Computed values

cadmium platinum oxide Cd2PtO4 in Pbam | r²SCAN | valence-band separation E_v1 − E_v2: 0.25 eV
Ba2InGaO5 in Imma | r²SCAN | valence-band separation E_v1 − E_v2: 0.52 eV
Na3YSc2Te6 in C2/m | r2SCAN+rVV10 | valence-band separation E_v1 − E_v2: 0.00 eV
CuIn3P2S2 in P-4m2 | r²SCAN | valence-band separation E_v1 − E_v2: 0.00 eV
NaLi2BP2O8 in P-1 | r²SCAN | valence-band separation E_v1 − E_v2: 0.00 eV
KOH in P2_1/c | r²SCAN | valence-band separation E_v1 − E_v2: 0.18 eV
radium aluminum hydride RaAlH5 in Pna2_1 | r²SCAN | valence-band separation E_v1 − E_v2: 0.00 eV
C3H6Cl4N3O2P3 in Cmc2_1 | r2SCAN+rVV10 | valence-band separation E_v1 − E_v2: 0.00 eV
potassium lithium actinium arsenide KLi2AcAs2 in P-3m1 | r2SCAN+rVV10 | valence-band separation E_v1 − E_v2: 0.00 eV
Fr2AgSbI6 in Fm-3m | r2SCAN+rVV10 | valence-band separation E_v1 − E_v2: 0.79 eV
Ba3Bi(BO3)3 in R-3 | r²SCAN | valence-band separation E_v1 − E_v2: 0.26 eV
Rb2Er2TeS6 in C2/m | r2SCAN+rVV10 | valence-band separation E_v1 − E_v2: 0.51 eV
BaYCuSeS2 in Cmcm | r²SCAN | valence-band separation E_v1 − E_v2: 0.03 eV
C6H3ClF5N in P-1 | r2SCAN+rVV10 | valence-band separation E_v1 − E_v2: 0.00 eV
MgHg(SO4)2 in C2/m | r²SCAN | valence-band separation E_v1 − E_v2: 0.22 eV
RbAg2PO4 in I-42m | r²SCAN | valence-band separation E_v1 − E_v2: 0.69 eV
cesium copper arsenide Cs2CuAs in Cmcm | r2SCAN+rVV10 | valence-band separation E_v1 − E_v2: 0.58 eV
Rb2Zn2Te2S in C2/m | r2SCAN+rVV10 | valence-band separation E_v1 − E_v2: 0.18 eV
Sr3Al2O5Cl2 in P212121 | r²SCAN | valence-band separation E_v1 − E_v2: 0.00 eV
Li3SbS3 in Pna21 | r²SCAN | valence-band separation E_v1 − E_v2: 0.00 eV
Ca2TiGeO6 in P4/mmm | r²SCAN | valence-band separation E_v1 − E_v2: 0.00 eV
NaLa(SeO3)2 in P2_1/c | r²SCAN | valence-band separation E_v1 − E_v2: 0.03 eV
radium magnesium hydride RaMg2H6 in P4/mmm | r²SCAN | valence-band separation E_v1 − E_v2: 0.41 eV
Mg2NbPd3Sb3 in Cc | r²SCAN | valence-band separation E_v1 − E_v2: 0.03 eV
lithium gallium iodide LiGaI3 in P2_1/m | r2SCAN+rVV10 | valence-band separation E_v1 − E_v2: 0.00 eV
Ra3Si6O9N4 in P3 | r²SCAN | valence-band separation E_v1 − E_v2: 0.15 eV
rubidium neodymium mercury telluride RbNdHgTe3 in Cmcm | r2SCAN+rVV10 | valence-band separation E_v1 − E_v2: 0.09 eV
sodium rhodium zirconium oxide Na2Rh2ZrO6 in C2/m | r²SCAN | valence-band separation E_v1 − E_v2: 0.11 eV
scandium aluminum nitride ScAlN2 in Pmc2_1 | r²SCAN | valence-band separation E_v1 − E_v2: 0.33 eV
zinc telluride ZnTe in Pmmn | r2SCAN+rVV10 | valence-band separation E_v1 − E_v2: 0.00 eV
sodium scandium iridium oxide Na3Sc2IrO6 in C2/m | r²SCAN | valence-band separation E_v1 − E_v2: 0.05 eV
rubidium sodium vanadium selenide Rb2NaVSe4 in Fddd | r2SCAN+rVV10 | valence-band separation E_v1 − E_v2: 0.00 eV